Simulation summary

crystal & case & functional & remark & result \\
\hline
amorphous In-Ga-Zn oxide (In:Ga:Zn = 4:1:1) & In atom (bonded to 4 O; 3.60 Å from the defect) at an O vacancy (charge 0; the missing O was bonded to 1 In and 2 Ga; nearest metals Ga at 1.4 Å, In at 1.9 Å, Ga at 2.0 Å, In at 3.5 Å and In at 3.6 Å) & LAK on r²SCAN geometries & such values missed their lab check, which had only other elements; a learned potential made the glass & QCC C_Q for In-115 -157 MHz \\
reduced-density amorphous InGaZnO$_{4}$ (ρ = 4.75 g cm⁻³) & In atom (bonded to 5 O and 1 H; to 6 O without the defect; 2.13 Å from the defect) at an O vacancy holding two H (charge 0; as two H on metals; the missing O was bonded to 2 In, 1 Ga and 1 Zn; nearest metals In at 2.0 Å, Ga at 2.3 Å, In at 2.5 Å, Zn at 2.5 Å and Zn at 3.4 Å) & r2SCAN & such values missed their lab check, which had only other elements; a learned potential made the glass & QCC C_Q for In-115 216 MHz; EFG tensor asymmetry 0.42 \\
amorphous In-Ga-Zn oxide (In:Ga:Zn = 2:1:1) & In atom (bonded to 6 O; 2.87 Å from the defect) at interstitial H (charge +1; as a hydroxyl; nearest metals In at 2.6 Å, Ga at 2.6 Å, In at 2.7 Å, Ga at 2.8 Å and In at 2.8 Å) & r2SCAN & such values missed their lab check, which had only other elements; a learned potential made the glass & QCC C_Q for In-115 -365 MHz; EFG tensor asymmetry 0.21 \\
amorphous In-Ga-Zn oxide (In:Ga:Zn = 1:3:2) & In atom (bonded to 6 O; 2.79 Å from the defect) at interstitial H (charge +1; as a hydroxyl; nearest metals Zn at 2.4 Å, In at 2.5 Å, In at 2.8 Å, Ga at 2.9 Å and Zn at 2.9 Å) & LAK on r²SCAN geometries & such values missed their lab check, which had only other elements; a learned potential made the glass & QCC C_Q for In-115 -87 MHz \\
a-InGaO (In:Ga = 2:1) & In atom (bonded to 5 O; 2.64 Å from the defect) at interstitial H (charge -1; as a hydroxyl; nearest metals In at 2.5 Å, Ga at 2.5 Å, In at 2.6 Å, In at 2.6 Å and In at 2.9 Å) & LAK on r²SCAN geometries & such values missed their lab check, which had only other elements; a learned potential made the glass; it may ionize in a larger cell; metals trap two of the electrons, and in HSE06 such forms are almost never as stable as charge +1; includes a lasting rearrangement of the glass & QCC C_Q for In-115 -122 MHz \\
amorphous InGaZnO_x (In/Ga/Zn molar ratio 10/1/1) & In atom (bonded to 6 O; 2.57 Å from the defect) at interstitial H (charge -1; as a hydroxyl; nearest metals In at 2.6 Å, Ga at 2.7 Å, In at 2.7 Å, In at 3.1 Å and Zn at 3.2 Å) & r2SCAN & such values missed their lab check, which had only other elements; a learned potential made the glass; metals trap two of the electrons, and in HSE06 such forms are almost never as stable as charge +1; includes a lasting rearrangement of the glass; the sign means little, as η is near 1 & QCC C_Q for In-115 149 MHz; EFG tensor asymmetry 0.95 \\
amorphous InGaZnO_x (In/Ga/Zn molar ratio 4/2/3) & In atom (bonded to 6 O at 2.10 to 2.39 Å), non-defective cell, melt-quench realization 4 & r2SCAN & such values missed their lab check, which had only other elements; a learned potential made the glass & QCC C_Q for In-115 -150 MHz; EFG tensor asymmetry 0.21 \\
amorphous In-Ga-Zn oxide (In:Ga:Zn = 5:1:6) & In atom (bonded to 4 O and 1 H; to 4 O without the defect; 2.03 Å from the defect) at interstitial H (charge -1; as H on metal; nearest metals Zn at 1.7 Å, In at 2.0 Å, In at 2.6 Å, Zn at 3.0 Å and Ga at 3.1 Å) & LAK on r²SCAN geometries & such values missed their lab check, which had only other elements; a learned potential made the glass; usually not the lowest form at this charge & QCC C_Q for In-115 -388 MHz \\
amorphous In2O3 & In atom (bonded to 5 O and 1 H; to 5 O without the defect; 2.34 Å from the defect) at an O vacancy holding one H (charge +1; as H on metal; the missing O was bonded to 3 In; nearest metals In at 2.3 Å, In at 2.7 Å, In at 2.8 Å, In at 2.8 Å and In at 3.6 Å) & r2SCAN & such values missed their lab check, which had only other elements; a learned potential made the glass & QCC C_Q for In-115 215 MHz; EFG tensor asymmetry 0.66 \\
amorphous InGaZnO_x (In/Ga/Zn molar ratio 5/1/3) & In atom (bonded to 6 O at 2.07 to 2.61 Å), non-defective cell, melt-quench realization 2 & r²SCAN with semicore states & such values missed their lab check, which had only other elements; a learned potential made the glass & QCC C_Q for In-115 -305 MHz \\